Compound, Symmetry, System, Theory, "Nearest-neighbour Si–Te distance, charge state +4 [Å]", Displacement of Si from the lattice site in charge state +4 [Å], "Nearest-neighbour Si–Te distance, charge state 0 [Å]", Displacement of Si from the lattice site in charge state 0 [Å]
Bi3SbTe6, R-3m, "Si-on-Te substitution (SiTe), at the 6c lattice site of an ordered alloy, surrounded by 3 bismuth atoms averaging 3.07 Å from the site", r2SCAN+rVV10, 2.59, 2.22, 2.65, 0.21